Calculated properties

Mg3Pd4Sb (R-3m), neutral Mg vacancy (14-fold site), 32-atom cell by GGA-PBEsol -> density of states N(E) averaged over approximately E_F ± 0.4 eV 0.364 states/eV per atom
YZrAs (I4/mmm) by HSE -> density of states N(E) averaged over approximately E_F ± 0.4 eV 0.714 states/eV per atom
MnGa (R-3m), Re_Mn (site 1 of 3), 1-in-13 replacement by GGA-PBEsol -> density of states N(E) averaged over approximately E_F ± 0.4 eV 0.841 states/eV per atom, spin polarization near the Fermi level 12.77 %, total spin moment m_s of the cell 22.44 μ_B, largest on-site spin moment 2.130 μ_B
La2Pd3AgP4 (C222), Au_Pd (4-fold site), 1-in-9 replacement by vdW-DF2 -> density of states N(E) averaged over approximately E_F ± 0.4 eV 0.412 states/eV per atom
Ta2Nb5 (I4/mmm), neutral Nb vacancy (site 3 of 3), 35-atom cell by GAM -> density of states N(E) averaged over approximately E_F ± 0.4 eV 1.381 states/eV per atom
Mg4ZrNb3N8 (R-3m), neutral Va_N (next to 3 Mg, 2 Nb and 1 Zr), 32-atom simulation cell by r²SCAN -> density of states N(E) averaged over approximately E_F ± 0.4 eV 0.282 states/eV per atom
ZrAu3 (Pmmn), neutral Au_i, 32-atom simulation cell by r2SCAN+D3(BJ)-ATM -> density of states N(E) averaged over approximately E_F ± 0.4 eV 0.387 states/eV per atom
HfMo11Ge4 (C2), pair in the middle configuration by HSE -> density of states N(E) averaged over approximately E_F ± 0.4 eV 0.393 states/eV per atom
Ti4ZnInN2 (P-6m2) by r²SCAN -> density of states N(E) averaged over approximately E_F ± 0.4 eV 0.445 states/eV per atom
modified-fluorite RuO2, Pt_Ru, 1-in-8 replacement by GGA-PBEsol -> density of states N(E) averaged over approximately E_F ± 0.4 eV 0.488 states/eV per atom
SrCuMnSe3 (P21/m), neutral Va_Sr, 24-atom simulation cell by r2SCAN+rVV10 -> density of states N(E) averaged over approximately E_F ± 0.4 eV 0.447 states/eV per atom, spin polarization near the Fermi level 70.25 %, total spin moment m_s of the cell 14.26 μ_B, largest on-site spin moment 4.092 μ_B
SrMgHfPt2 (I-4m2), Co substituting for Pt, 1 in 10 by r²SCAN -> density of states N(E) averaged over approximately E_F ± 0.4 eV 0.600 states/eV per atom
SnGe8C (Cm) by AM05 -> density of states N(E) averaged over approximately E_F ± 0.4 eV 0.129 states/eV per atom
L10 VIr (P4/mmm), Fe substituting for Ir, 1 in 16 by GGA-PBEsol -> density of states N(E) averaged over approximately E_F ± 0.4 eV 1.096 states/eV per atom
Mg2TaPd9 (P4/mmm), neutral Va_Pd (site 2 of 4), 24-atom simulation cell by HSE -> density of states N(E) averaged over approximately E_F ± 0.4 eV 0.385 states/eV per atom
MgSc3N (P1), As_N (site 2 of 2), 1-in-6 replacement by HSE -> density of states N(E) averaged over approximately E_F ± 0.4 eV 0.608 states/eV per atom
Pd6AlCd (P4/mmm) by GGA-PBEsol -> density of states N(E) averaged over approximately E_F ± 0.4 eV 0.832 states/eV per atom
Ca3Mg8La (R3m) by HISS -> density of states N(E) averaged over approximately E_F ± 0.4 eV 0.570 states/eV per atom
ordered Hf0.5Ti3.5CN (Pmm2), neutral Va_C (site 1 of 2), 36-atom simulation cell by r²SCAN -> density of states N(E) averaged over approximately E_F ± 0.4 eV 0.581 states/eV per atom
Ti5Ru4Al (P4/mmm), neutral Va_Al, 40-atom simulation cell by r²SCAN -> density of states N(E) averaged over approximately E_F ± 0.4 eV 0.415 states/eV per atom
Mg5Ni (P-62m), Co substituting for Ni, 1 in 6 by HSE -> density of states N(E) averaged over approximately E_F ± 0.4 eV 0.319 states/eV per atom, spin polarization near the Fermi level -0.41 %, largest on-site spin moment 2.090 μ_B
CaRuRhC2 (I-4m2), Mn_Ru, 1-in-5 replacement by TPSS -> density of states N(E) averaged over approximately E_F ± 0.4 eV 0.376 states/eV per atom
ZrTa2NbN4 (P4mm), Hf_Zr, 1-in-4 replacement by GGA-PBEsol -> density of states N(E) averaged over approximately E_F ± 0.4 eV 0.377 states/eV per atom
1T-VSe2, La_V, 1-in-9 replacement by r2SCAN+D3(BJ) -> density of states N(E) averaged over approximately E_F ± 0.4 eV 0.548 states/eV per atom, spin polarization near the Fermi level 65.06 %, total spin moment m_s of the cell 7.948 μ_B, largest on-site spin moment 1.474 μ_B